rhombohedral CeNa₈O₆ (R3̄) was studied in r2SCAN shifted to the HSE06 gap, where its refractive index n (λ → ∞) equals 1.71, its high-frequency relative permittivity equals 2.94, its refractive index at 589 nm equals 1.75, its zero-frequency electronic birefringence Δn(0) equals 0.010, its birefringence at 589 nm equals 0.010 and its Abbe coefficient equals 25.
monoclinic Mg₃Te₂Se (Cc) was studied in r2SCAN+rVV10, where its 46 component of the elastic stiffness tensor in Voigt notation equals -6.0 GPa.
Within r2SCAN, tetragonal Rh₂NiW (I4/mmm) is found to have a PDOS(EF) of tungsten 5d orbitals per eV per atom of W of 0.50, a PDOS(EF) of nickel 3d orbitals per eV per atom of Ni of 1.20 and a PDOS(EF) of rhodium 4d orbitals per eV per atom of Rh of 0.62.
Within r2SCAN, Ca2NiGa2 (C2/m) is found to have a modulus of rigidity (G) of 19.4 GPa, a Young's modulus of 51.8 GPa, a Poisson ratio of 0.33, a density ρ of 4.25 g/cm3, a bulk modulus −V(∂P/∂V) of 50.2 GPa and a universal elastic anisotropy index of 2.5.